Relaxed structures from a DFT study of Se on P's site at the In core of the 30° Shockley partial in InP (F-43m)

They can include metastable forms and reference structures, such as a clean host or a free molecule. Learned potentials proposed many of the starting structures, and made any amorphous part.

The defect in the dipole's cell (In288P287Se, charge +1), relaxed in r2SCAN:
576
Lattice="22.3452 -20.4671 0.9988 21.172 20.4671 -0.9253 0 0 16.707" pbc="T T T"
P 13 9.791 -0.406
In 27.563 7.215 -0.256
P 27.515 9.772 -0.256
In 15.415 10.649 -0.274
In 29.915 10.642 -0.341
P 17.872 6.382 -0.226
P 25.154 6.364 -0.195
In 20.316 7.055 -0.19
Se 20.286 9.784 -0.207
In 22.865 10.685 -0.202
P 15.456 13.201 -0.248
P 22.698 13.21 -0.162
In 17.869 14.057 -0.17
In 25.123 14.051 -0.198
In 25.224 3.804 -0.135
P 17.964 16.606 -0.077
P 25.132 16.599 -0.113
In 20.388 17.476 -0.055
In 15.857 0.435 0.034
In 22.94 0.405 0.023
P 13.52 -0.481 0.14
In 27.997 -2.981 0.235
In 13.549 -3.038 0.294
P 30.528 -7.227 0.391
P 32.974 -3.739 0.368
In 11.18 -6.569 0.485
In 32.944 -6.317 0.483
P 11.226 -4.053 0.495
P 8.738 -7.283 0.621
In 6.352 -3.001 0.739
In 35.412 -2.923 0.849
P 6.395 -0.439 0.873
In 4.061 0.473 0.995
P 42.964 -0.437 1.101
In 40.569 0.428 1.168
P 4.408 3.006 1.247
P 35.62 -0.393 1.281
In 6.859 3.836 1.306
P 6.921 6.391 1.421
In 35.927 3.887 1.519
P 9.976 -0.638 1.632
P 35.97 6.437 1.559
In 9.357 7.208 1.617
P 11.89 2.921 1.718
P 33.522 3.127 1.69
In 31.151 7.285 1.703
P 31.131 9.831 1.731
In 11.787 10.678 1.665
In 14.298 3.822 1.847
P 14.24 6.381 1.764
P 28.766 6.383 1.829
P 16.631 9.777 1.823
In 26.335 10.628 1.846
In 28.831 3.821 1.888
P 21.538 6.368 1.927
In 16.661 7.215 1.869
In 23.957 7.207 1.891
P 23.917 9.768 1.907
P 19.092 13.218 1.919
P 26.307 13.183 1.877
P 31.264 -0.453 1.979
P 19.182 2.973 1.954
P 26.43 2.966 1.959
In 21.6 3.798 1.975
In 18.99 10.69 2.021
In 21.517 14.057 1.954
P 21.567 16.608 2.03
In 23.98 17.475 2.004
P 24.176 -0.444 2.109
In 12.244 0.409 2.144
In 19.346 0.419 2.134
In 26.578 0.409 2.072
P 16.944 -0.429 2.186
P 19.531 -17.481 2.299
In 21.936 -16.616 2.251
P 22.006 -14.06 2.336
In 24.421 -13.209 2.342
In 21.995 -6.394 2.339
P 21.928 -3.838 2.263
In 17.102 -2.984 2.3
In 24.342 -2.996 2.27
In 33.508 0.661 2.333
In 17.201 -13.193 2.398
P 24.445 -10.651 2.372
P 17.202 -10.638 2.427
In 19.61 -9.794 2.376
In 26.864 -9.806 2.417
P 19.583 -7.238 2.358
P 26.856 -7.248 2.385
In 14.753 -6.406 2.448
P 14.707 -3.848 2.409
P 29.232 -3.839 2.357
In 31.651 -2.95 2.393
In 29.276 -6.395 2.46
In 9.964 -3.103 2.478
P 31.725 -10.684 2.561
In 12.378 -9.82 2.567
P 12.357 -7.27 2.61
P 34.16 -7.216 2.6
In 7.539 -6.434 2.718
In 36.587 -6.39 2.834
P 7.56 -3.883 2.777
In 7.827 0.432 2.804
P 36.657 -3.835 2.92
In 39.1 -3.001 3.019
P 2.976 -0.435 3.102
P 39.371 -0.456 3.238
In 0.587 0.44 3.163
In 36.979 0.377 3.35
P 8.135 2.931 3.378
P 37.099 2.96 3.572
In 10.591 3.725 3.746
P 10.582 6.31 3.728
In 34.776 7.268 3.665
In 32.382 3.985 3.806
P 32.346 6.514 3.796
In 12.995 7.212 3.837
P 12.998 9.786 3.773
In 29.934 10.658 3.833
In 27.564 7.232 3.918
P 27.531 9.789 3.925
In 15.413 10.642 3.915
P 15.453 13.202 3.93
P 15.523 2.968 3.971
P 30.037 2.966 3.964
In 17.949 3.804 4.031
In 25.223 3.815 4.039
P 17.882 6.366 3.959
P 25.155 6.375 3.983
In 20.295 7.207 4.002
P 20.3 9.771 3.989
In 22.71 10.649 3.99
P 22.721 13.2 4.022
In 17.87 14.059 4.025
In 25.136 14.058 3.982
In 30.123 0.386 4.107
P 22.818 2.966 4.069
P 17.943 16.609 4.114
P 25.193 16.617 4.062
In 20.365 17.472 4.13
P 27.733 -0.453 4.198
P 20.581 -0.439 4.208
In 15.658 0.42 4.237
In 22.977 0.41 4.19
P 23.131 -17.472 4.337
In 25.551 -16.609 4.342
In 20.72 -2.993 4.346
In 18.317 -16.627 4.396
P 25.629 -14.054 4.435
In 20.796 -13.208 4.43
P 23.207 -7.243 4.436
In 18.378 -6.397 4.45
P 18.317 -3.841 4.38
P 25.563 -3.847 4.378
In 27.983 -2.996 4.419
P 13.219 -0.437 4.369
P 18.389 -14.065 4.473
In 28.052 -13.207 4.501
P 20.812 -10.649 4.463
P 28.09 -10.646 4.517
In 16.002 -9.8 4.527
In 23.226 -9.801 4.457
P 15.975 -7.248 4.519
In 25.626 -6.403 4.462
P 32.99 -3.728 4.542
In 13.476 -2.989 4.476
P 13.602 -10.656 4.622
In 30.516 -9.794 4.63
P 30.532 -7.222 4.568
In 11.117 -6.36 4.671
In 32.948 -6.309 4.66
P 11.057 -3.768 4.689
P 8.733 -7.256 4.797
In 6.438 -2.995 4.908
In 35.453 -2.965 5.022
P 6.74 -0.437 4.997
In 4.296 0.431 5.137
In 33.595 0.654 5.132
P 42.883 -0.439 5.292
In 40.492 0.432 5.372
P 4.446 2.984 5.413
P 35.842 -0.47 5.484
In 6.883 3.819 5.464
P 6.932 6.381 5.584
In 35.953 3.895 5.678
P 35.978 6.444 5.741
In 9.361 7.208 5.786
In 11.788 10.678 5.842
P 11.839 2.886 5.926
P 33.566 3.104 5.863
P 14.226 6.358 5.946
In 31.143 7.296 5.902
P 31.13 9.839 5.914
In 14.269 3.792 6.034
In 28.817 3.828 6.031
P 28.759 6.388 6.002
In 16.648 7.215 6.033
P 16.648 9.777 5.998
In 26.316 10.623 6.019
P 19.19 2.971 6.129
P 26.419 2.968 6.132
In 21.601 3.813 6.146
P 21.529 6.372 6.082
In 23.941 7.217 6.069
P 23.906 9.774 6.063
In 19.064 10.631 6.072
P 19.095 13.187 6.093
P 26.302 13.175 6.061
In 21.508 14.053 6.114
P 31.471 -0.381 6.181
P 21.575 16.607 6.195
In 23.986 17.483 6.16
P 16.967 -0.438 6.282
P 24.149 -0.448 6.303
In 19.362 0.419 6.269
In 26.539 0.412 6.272
In 21.922 -16.613 6.43
P 21.925 -3.84 6.449
P 19.513 -17.479 6.476
P 22 -14.056 6.513
In 24.414 -13.198 6.52
P 24.446 -10.641 6.548
P 19.581 -7.237 6.543
In 21.993 -6.396 6.521
P 14.709 -3.858 6.535
P 29.259 -3.815 6.53
In 17.101 -2.992 6.455
In 24.338 -2.999 6.452
In 17.208 -13.189 6.575
P 17.203 -10.635 6.612
In 19.611 -9.793 6.557
In 26.867 -9.796 6.597
P 26.866 -7.236 6.562
In 14.759 -6.414 6.606
In 29.288 -6.377 6.636
In 31.68 -2.905 6.569
In 12.102 0.402 6.565
P 31.727 -10.685 6.735
In 12.378 -9.826 6.703
P 12.36 -7.277 6.699
P 34.159 -7.217 6.776
In 7.532 -6.449 6.907
In 9.928 -3.102 6.918
In 36.589 -6.397 7.02
P 7.528 -3.903 6.999
P 36.646 -3.842 7.127
In 39.082 -2.987 7.211
P 3.007 -0.424 7.19
In 7.683 0.449 7.231
In 0.611 0.44 7.279
P 39.312 -0.438 7.462
In 36.918 0.456 7.606
P 8.09 2.967 7.581
P 9.932 -0.629 7.743
P 37.1 3.009 7.762
In 34.763 7.28 7.841
In 10.559 3.745 7.942
P 10.573 6.324 7.907
P 13.003 9.791 7.947
In 32.367 3.902 7.954
P 32.354 6.456 7.962
In 12.99 7.218 8.01
In 29.912 10.642 8.013
P 15.553 2.973 8.142
P 30 2.999 8.129
P 17.893 6.385 8.126
In 27.552 7.216 8.098
P 20.29 9.778 8.147
P 27.515 9.773 8.098
In 15.428 10.635 8.078
P 15.466 13.194 8.105
In 30.179 0.452 8.211
P 22.812 2.964 8.244
In 17.964 3.831 8.198
In 25.22 3.814 8.218
P 25.144 6.371 8.159
In 20.311 7.221 8.162
In 22.702 10.633 8.152
P 22.702 13.187 8.192
In 17.886 14.049 8.183
In 25.109 14.041 8.156
P 25.132 16.593 8.24
P 27.785 -0.436 8.343
P 17.966 16.603 8.277
In 20.387 17.477 8.299
P 20.534 -0.435 8.393
In 15.858 0.438 8.388
In 22.939 0.408 8.377
P 23.139 -17.473 8.502
In 25.561 -16.612 8.5
In 20.701 -2.989 8.524
P 13.521 -0.481 8.494
In 18.33 -16.617 8.583
P 25.632 -14.056 8.6
In 20.8 -13.204 8.61
P 20.819 -10.646 8.64
In 23.231 -9.798 8.636
P 23.215 -7.24 8.612
In 18.363 -6.392 8.629
In 25.633 -6.396 8.638
P 18.294 -3.834 8.56
P 25.577 -3.839 8.552
In 13.549 -3.037 8.648
In 27.997 -2.981 8.588
P 18.393 -14.057 8.654
In 28.059 -13.22 8.668
P 28.091 -10.655 8.691
In 15.986 -9.795 8.705
P 15.955 -7.238 8.701
P 30.528 -7.227 8.745
P 32.975 -3.74 8.721
P 13.576 -10.629 8.8
In 30.514 -9.8 8.804
In 11.18 -6.569 8.839
In 32.946 -6.318 8.836
P 11.226 -4.053 8.849
P 8.739 -7.283 8.975
In 6.349 -3.003 9.093
In 35.413 -2.924 9.203
P 6.395 -0.44 9.227
In 4.062 0.473 9.349
P 42.964 -0.436 9.455
In 40.569 0.429 9.522
P 35.62 -0.394 9.634
P 4.408 3.006 9.601
In 6.859 3.836 9.66
P 6.921 6.391 9.775
In 35.927 3.887 9.873
P 35.97 6.438 9.912
P 9.976 -0.638 9.986
P 33.522 3.127 10.043
In 9.357 7.208 9.97
In 11.788 10.677 10.014
P 11.891 2.921 10.071
P 14.24 6.382 10.116
In 31.149 7.285 10.056
P 31.132 9.831 10.084
In 14.299 3.824 10.196
In 28.829 3.822 10.241
P 28.764 6.383 10.18
In 16.66 7.227 10.198
In 23.939 7.22 10.246
P 16.652 9.786 10.177
P 23.907 9.777 10.235
In 19.067 10.638 10.218
In 26.318 10.628 10.191
P 26.308 13.183 10.228
P 31.264 -0.453 10.332
P 19.182 2.972 10.305
P 26.429 2.967 10.309
In 21.595 3.814 10.319
P 21.526 6.373 10.255
P 19.093 13.193 10.274
In 21.506 14.054 10.283
In 26.577 0.411 10.424
P 21.568 16.607 10.383
In 23.98 17.474 10.354
P 16.944 -0.429 10.538
P 24.176 -0.444 10.461
In 12.245 0.409 10.497
In 19.345 0.42 10.486
In 21.936 -16.616 10.604
P 21.928 -3.838 10.616
In 24.342 -2.996 10.623
P 19.531 -17.48 10.652
P 22.006 -14.06 10.689
In 24.421 -13.209 10.695
P 24.445 -10.651 10.726
In 19.61 -9.794 10.73
P 19.583 -7.238 10.712
P 26.856 -7.248 10.738
In 21.995 -6.394 10.693
P 29.232 -3.839 10.71
In 17.101 -2.984 10.653
In 31.651 -2.95 10.746
In 33.509 0.66 10.686
In 17.201 -13.193 10.752
P 17.202 -10.638 10.78
In 26.864 -9.806 10.771
In 14.753 -6.406 10.802
In 29.276 -6.395 10.813
P 14.707 -3.848 10.762
In 9.964 -3.103 10.831
P 31.725 -10.684 10.914
In 12.378 -9.82 10.92
P 12.357 -7.27 10.964
P 34.162 -7.216 10.953
In 7.538 -6.434 11.07
P 7.56 -3.883 11.13
In 36.593 -6.393 11.179
In 7.827 0.432 11.156
P 36.658 -3.837 11.273
In 39.102 -3.001 11.369
P 2.976 -0.436 11.456
In 0.588 0.44 11.516
P 39.371 -0.456 11.591
In 36.98 0.377 11.704
P 8.135 2.931 11.732
P 37.099 2.96 11.925
In 34.776 7.268 12.018
In 10.591 3.726 12.098
P 10.582 6.31 12.082
P 32.346 6.514 12.148
P 12.996 9.786 12.124
In 32.381 3.985 12.159
In 12.995 7.213 12.184
In 15.411 10.643 12.241
In 29.933 10.658 12.184
P 15.523 2.968 12.322
P 30.037 2.966 12.317
P 17.882 6.367 12.297
P 25.155 6.375 12.329
In 20.295 7.208 12.328
In 27.564 7.232 12.269
P 20.3 9.771 12.305
P 27.53 9.789 12.267
In 22.71 10.649 12.316
P 15.453 13.203 12.283
In 25.136 14.059 12.329
P 22.819 2.965 12.411
In 17.95 3.805 12.377
In 25.223 3.815 12.39
P 22.721 13.201 12.36
In 17.871 14.06 12.351
P 25.193 16.617 12.414
In 22.977 0.41 12.541
In 30.123 0.386 12.46
P 17.944 16.609 12.466
In 20.365 17.472 12.478
P 27.733 -0.453 12.55
P 20.581 -0.439 12.56
In 15.658 0.421 12.589
P 23.132 -17.472 12.691
In 18.317 -16.627 12.75
In 25.551 -16.609 12.696
P 18.317 -3.841 12.734
P 25.563 -3.847 12.731
In 20.72 -2.993 12.7
P 13.219 -0.437 12.723
P 18.389 -14.064 12.827
P 25.629 -14.053 12.788
In 20.796 -13.208 12.783
P 20.812 -10.649 12.816
In 23.226 -9.801 12.811
P 23.207 -7.243 12.789
In 18.378 -6.396 12.803
In 25.626 -6.403 12.816
In 13.476 -2.988 12.829
In 27.983 -2.996 12.772
In 28.052 -13.207 12.855
P 28.09 -10.645 12.871
In 16.002 -9.8 12.88
P 15.975 -7.248 12.873
P 30.532 -7.222 12.921
P 32.989 -3.728 12.895
P 13.602 -10.656 12.976
In 30.516 -9.794 12.982
In 11.117 -6.36 13.025
In 32.948 -6.309 13.01
P 11.057 -3.768 13.042
P 8.733 -7.256 13.15
In 6.438 -2.995 13.26
In 35.453 -2.965 13.372
P 6.74 -0.437 13.35
In 4.296 0.431 13.49
In 33.595 0.654 13.485
P 42.883 -0.44 13.646
In 40.493 0.432 13.725
P 35.842 -0.47 13.837
P 4.446 2.984 13.767
In 6.883 3.819 13.817
P 6.933 6.381 13.938
In 35.953 3.895 14.031
P 35.978 6.444 14.094
In 9.362 7.208 14.139
P 33.566 3.104 14.216
In 11.787 10.679 14.192
P 11.839 2.886 14.279
P 14.225 6.358 14.298
In 31.144 7.296 14.254
P 31.129 9.84 14.266
In 18.987 10.688 14.267
In 14.268 3.791 14.384
In 28.818 3.827 14.384
P 21.54 6.367 14.411
P 28.76 6.388 14.352
In 16.649 7.203 14.364
In 23.959 7.204 14.423
P 16.621 9.769 14.351
P 23.914 9.765 14.391
In 26.333 10.623 14.363
P 19.095 13.212 14.447
P 26.3 13.176 14.412
In 21.519 14.057 14.444
P 31.471 -0.381 14.535
P 19.189 2.973 14.48
P 26.42 2.966 14.483
In 21.607 3.798 14.491
P 21.575 16.608 14.547
In 23.987 17.484 14.509
P 16.967 -0.438 14.634
In 19.362 0.418 14.622
In 26.54 0.41 14.625
P 24.148 -0.448 14.655
P 19.513 -17.479 14.829
In 21.922 -16.613 14.784
P 21.924 -3.84 14.803
In 17.101 -2.992 14.809
In 24.338 -2.999 14.806
P 22 -14.056 14.867
In 17.208 -13.189 14.928
In 24.414 -13.198 14.873
P 24.446 -10.641 14.902
In 19.611 -9.793 14.911
P 19.581 -7.237 14.897
P 26.866 -7.236 14.915
In 21.993 -6.396 14.875
P 14.709 -3.858 14.889
P 29.259 -3.815 14.883
In 31.68 -2.905 14.922
In 12.102 0.401 14.918
P 17.203 -10.635 14.965
In 26.867 -9.796 14.95
In 14.759 -6.413 14.959
In 29.288 -6.377 14.989
P 31.726 -10.685 15.089
In 12.378 -9.826 15.056
P 12.36 -7.277 15.052
P 34.157 -7.216 15.129
In 7.533 -6.449 15.259
In 9.928 -3.102 15.271
In 36.585 -6.393 15.366
P 7.528 -3.903 15.352
P 36.644 -3.84 15.48
P 3.007 -0.424 15.543
In 39.08 -2.986 15.56
In 0.611 0.44 15.632
In 7.683 0.45 15.584
P 39.312 -0.439 15.816
P 8.091 2.968 15.934
In 36.918 0.456 15.959
P 9.932 -0.629 16.096
P 37.1 3.009 16.115
In 34.763 7.28 16.194
In 10.559 3.745 16.295
In 32.368 3.902 16.307
P 10.574 6.324 16.261
P 32.354 6.456 16.315
In 12.992 7.218 16.364
P 15.548 2.972 16.496
P 30 2.999 16.482
In 30.179 0.451 16.564
P 22.813 2.964 16.598
In 17.96 3.815 16.552
P 20.534 -0.434 16.747
P 27.785 -0.436 16.697
P 23.139 -17.473 16.856
In 18.33 -16.617 16.936
In 25.561 -16.612 16.853
P 18.294 -3.834 16.913
P 25.577 -3.839 16.906
In 20.701 -2.989 16.878
P 18.393 -14.058 17.007
P 25.632 -14.056 16.953
In 20.8 -13.204 16.964
In 28.059 -13.22 17.021
P 28.091 -10.655 17.045
P 20.819 -10.646 16.994
In 23.231 -9.798 16.99
P 23.215 -7.24 16.966
In 18.363 -6.392 16.982
In 25.633 -6.396 16.991
In 15.986 -9.795 17.058
P 15.955 -7.238 17.054
P 13.575 -10.63 17.154
In 30.514 -9.799 17.158
